r2SCAN run on NiMn31N32 (I4/mmm) finished: calculated density = 6.26 g/cc, decomposition energy (negative if stable) = 8 meV per atom, cohesion energy = 4.59 eV atom⁻¹, electronic density of states at the Fermi level N(E_F) = 0.31 per eV per atom
r2SCAN run on Mn5Ga6 (C2/m, no. 12), ISPIN = 1 finished: calculated density = 8.05 g/cc, cohesion energy = 2.73 eV atom⁻¹, electronic density of states at the Fermi level N(E_F) = 0.929 per eV per atom
r2SCAN+rVV10 run on AgSbSe (Pnma, no. 62) finished: calculated density = 5.91 g/cc, decomposition energy (negative if stable) = 70 meV per atom, cohesion energy = 2.98 eV atom⁻¹
r2SCAN+rVV10 run on Fe5Si3 (P63/mcm) finished: calculated density = 6.66 g/cc, decomposition energy (negative if stable) = 9 meV per atom, cohesion energy = 5.14 eV atom⁻¹, electronic density of states at the Fermi level N(E_F) = 0.56 per eV per atom; vs expt.: density 6.474 g/cm³ (X-ray)